{"compound": "TiGeO4", "space_group": "I-4m2", "system": "(100) surface, 5.6 Å film", "method": "r2SCAN+SOC", "remark": "doubtful: it includes the strain energy of another functional's geometry", "surface energy γ [J m⁻²]": 0.85}
{"compound": "Ag2Au3", "space_group": "P4/m", "system": "(110) face, t_film = 18.0 Å", "method": "DFT-PBEsol", "density of states within about 0.2 eV of the Fermi energy [states/eV per atom]": 0.260}
{"compound": "CoPd5", "space_group": "Cmmm", "system": "(100) face, t_film = 5.7 Å", "method": "DFT-HSE06", "density of states within about 0.2 eV of the Fermi energy [states/eV per atom]": 0.395, "spin polarization P close to the Fermi level [%]": -44.32, "largest single-site spin moment (m_max) [μB]": 2.605}
{"compound": "CdMgS3Zn", "space_group": "Cm", "method": "DFT-r2SCAN", "length of lattice vector a [Å]": 13.23, "unit cell dimension b [Å]": 3.973, "length of lattice vector c [Å]": 5.657}